Calculated properties

formula	symmetry	functional	result
Ba3CaO4	Amm2	r²SCAN	effective hole mass parallel to a 0.39 m0; b-axis hole effective mass 5.0 m0; c-axis hole effective mass 5.1 m0
Y4MgV3O12	P-1	r2SCAN+U	mh* at 13° from [110] 8.0 m0; mh* at 16° from [1−10] 14 m0
Np3URb3Se8	No. 166	r2SCAN+rVV10	basal-plane hole effective mass 1.8 m0
NpTl4Te4	No. 12	r2SCAN+rVV10	b-axis hole effective mass 0.46 m0; hole effective mass mh* at 6° from [100] 0.60 m0; effective hole mass along a direction tilted 6° from the normal to the a–b plane 3.4 m0
CuLaSrSe3	No. 63	r2SCAN+rVV10	effective hole mass parallel to a 1.2 m0; b-axis hole effective mass 1.7 m0; c-axis hole effective mass 1.9 m0
Bi4Mg2ThBa2	No. 12	r2SCAN+rVV10	c-axis hole effective mass 0.15 m0; b-axis hole effective mass 0.49 m0; effective hole mass mh along the reciprocal axis a* 2.1 m0
MgZn7O8	P3m1	r²SCAN	basal-plane hole effective mass 1.8 m0; c-axis hole effective mass 3.0 m0
NdClF2	No. 63	r²SCAN	c-axis hole effective mass 0.95 m0; b-axis hole effective mass 14 m0; effective hole mass parallel to a 47 m0
Cr2YSr3O8	No. 1	r2SCAN+U	m*h (∥ [1−10]) 1.3 m0; m*h (∥ [110]) 31 m0
CrBa2O5	No. 107	r²SCAN	basal-plane hole effective mass 4.7 m0; c-axis hole effective mass 20 m0
SnPdLi4O6	No. 5	r²SCAN	valence-band hole effective mass at an angle of 18° to the reciprocal axis a* 1.9 m0; valence-band hole effective mass at an angle of 18° to c 3.5 m0; b-axis hole effective mass 8.0 m0
RaSiO3	No. 19	r²SCAN	b-axis hole effective mass 4.4 m0; effective hole mass parallel to a 4.6 m0; c-axis hole effective mass 9.5 m0